| crystal | space group | case | functional | remark | computed band gap [eV] | observed |
|---|---|---|---|---|---|---|
| CuPt-ordered In0.5Ga0.5P | #160 | +0.5% [0001] uniaxial strain | HSE06@PBE | - | 1.44 | unstrained In0.5Ga0.5P (CuPt-ordered, R3m): band gap = 1.85 eV (298 K, ordered alloy, smallest gap observed) |
| delta-NbN | - | under 10 GPa pressure | optB88-vdW | - | 0.00 | NbN (δ, cubic, Fm-3m) at ambient pressure: band gap = 0 eV (a metal, no gap) |
| ordered Hf1.5Zr0.5N | #38 | +2.4% [001] uniaxial strain | DFT (LDA) | - | 0.00 | - |
| PbGaAlTe4 | I222 | - | DFT-PBE | doubtful | 1.04 | - |
| YSc2N3 | #71 | +0.5% [100] uniaxial strain | WC | - | 0.00 | - |
| LiHgP | #216 | +3% biaxial strain parallel to (111), zero out-of-plane strain | r2SCAN+D3(BJ) | doubtful: the gap is so narrow that the bands may be crossed or inverted | 0.04 | - |
| ordered W0.5Mo0.5 | #67 | (001)-plane biaxial strain: -0.8% | DFT (LDA) | - | 0.00 | - |
| Nb4CoS8 | #194 | - | DFT-r2SCAN | - | 0.00 | - |
| ordered Sn0.25Ge0.75 | #115 | P-4m2-ordered | WC | - | 0.00 | - |
| Fe6ZnSi | #10 | - | WC | - | 0.00 | - |
| SnGe2SiO8 | P2/m | +1% biaxial strain in the (001) plane | DFT-PBEsol | - | 1.59 | - |
| ZnSnF6 | Pm | +2% biaxial strain in the (100) plane, other dimensions held | HSE06@PBE | - | 3.93 | - |
| MoS2 | - | two-dimensional crystal | DFT-PBE | - | 1.68 | - |
| CoAuAl3 | #156 | uniaxial strain ∥ [0001]: +2%, transverse dimensions constant | DFT (LDA) | - | 0.00 | - |
| HfSi5N8 | I-4 | +0.8% uniaxial strain along [001] | DFT-PBEsol | - | 3.32 | - |
| NiAs-type SnCu | #194 | -0.5% [0001] uniaxial strain | DFT-r2SCAN | - | 0.00 | - |